Calculations on the ScInAlN3(0 1 0) surface (C2/c) (d_slab = 4.7 Å) with DFT-LDA yield a work function of 5.2 eV.